1. Mg4As2Te (P-6m2), on the lattice of Mg4As2Se: DFT (PBEsol) computed E_gap 0.8 eV
2. trigonal TaSiCSn (P3m1, No. 156): DFT (r2SCAN) ΔH_f 0.6 eV per atom
3. cubic BaTiO₃, +2% isotropic strain within the (001) plane: WC E_strained − E_unstrained 10.60 meV/atom, ⟨σ_∥⟩ (tension positive) 6.439 GPa
4. trigonal Bi₂Te (P-3m1, No. 164): PBE+D3(BJ) mass per unit volume 9.019 g/cc, mean distance to the closest neighbouring atom 3.113 angstrom, a 4.345 angstrom, cell parameter along the c axis 24.57 angstrom, average distance from the Te site to its first coordination shell 3.221 angstrom
5. monoclinic MgZn₅O₆ (Cm, No. 8): DFT (PBE) mean atomic volume 12 Å^3/atom
6. tetragonal VMoN₂ (P4/mmm, No. 123): AM05 density of states within about 0.2 eV of the Fermi energy 0.813 states/eV per atom, ⟨v_F⟩ 3.970 10⁵ m/s
7. orthorhombic Mn₃B₂TiO₈ (Pmc2₁, No. 26): DFT (r2SCAN) max. atomic spin moment m_s 4.560 μB
8. monoclinic AlBN₂ (Cm, No. 8): DFT (PBEsol) static k value 10
9. WAg (Cmmm): DFT (LDA) mean atomic volume 16 Å^3/atom
10. rhombohedral Al₇P₆As (R3m, No. 160): DFT (PBEsol) hole eff. mass (directional harmonic avg.) 0.396 mₑ
11. β-Si₃N₄, +1.5% [0001] uniaxial strain: mBJ hole eff. mass (directional harmonic avg.) 1.169 mₑ
12. monoclinic HfWO₅ (C2, No. 5), +2.4% isotropic strain within the (100) plane: DFT (r2SCAN) (remark: doubtful) hole eff. mass (directional harmonic avg.) 3.178 mₑ
13. hexagonal Ru₄SiPb (P-6m2, No. 187): SevenNet-l3i5 (machine-learned potential) stiffness matrix element C11 186.8 GPa, stiffness matrix element C12 304.6 GPa, stiffness matrix element C13 178.9 GPa, stiffness matrix element C33 406.7 GPa, stiffness matrix element C44 -30.12 GPa
14. orthorhombic FeCoPdNi (Pmmm, No. 47), -3% [100] uniaxial strain: DFT (PBEsol) density of states within about 0.2 eV of the Fermi energy 0.697 states/eV per atom, spin polarization near E_F -58.33 %, max. atomic spin moment m_s 2.831 μB, E_strained − E_unstrained 4.287 meV/atom, longitudinal stress in uniaxial tension (+) or compression (−) -3.933 GPa
15. GeTiO4 (P-421m), +0.8% biaxial strain in the (001) plane: DFT (PBE) electron effective mass 1.45 mₑ
16. tetragonal Zn₃Cu₂O₄Cl₂ (I4/mmm, No. 139): PBEsol+D3(BJ) density of states within about 0.4 eV of the Fermi energy 0.165 states/eV per atom
17. orthorhombic VCr₂O₃F₃ (Pmn2₁, No. 31): PBE+U max. atomic spin moment m_s 2.980 μB
18. orthorhombic Ba₃ZrTi₂O₉ (Pmm2, No. 25), at p = 8 GPa: DFT (r2SCAN) longest Zr bond length in the first coordination shell 2.112 angstrom, ΔV/V -4.816 %
19. cubic Au (Fm-3m, No. 225): PW91 density of states within about 0.2 eV of the Fermi energy 0.282 states/eV per atom, ⟨v_F⟩ 13.71 10⁵ m/s, direction-averaged ω_p 8.897 eV, ρ × λ (directional average) 8.638 10⁻¹⁶ Ω m² [lab value: plasma energy = 8.6 eV (Drude model)]
20. Al2NP (P3m1): DFT (r2SCAN) a 3.463 angstrom, cell parameter along the c axis 5.754 angstrom, mass per unit volume 2.749 g/cc, mean distance to the closest neighbouring atom 2.022 angstrom
21. orthorhombic W₃GeSi₅ (Fmm2, No. 42), -1% [001] uniaxial strain: WC E_strained − E_unstrained 1.909 meV/atom, longitudinal stress in uniaxial tension (+) or compression (−) -4.981 GPa
22. orthorhombic Hg₂BeTe₃ (Imm2, No. 44): PET-OMat-S (machine-learned potential) compression modulus 39 GPa
23. monoclinic Nb₂PAsS₆ (Cm, No. 8): PBE+D3(BJ) mean bond length between the Nb site and its 6 nearest neighbours 2.528 angstrom
24. trigonal LaLuO₃ (P3m1, No. 156): DFT (PBEsol) (remark: without LO-TO splitting) highest-frequency Γ mode without LO–TO splitting 528 1/cm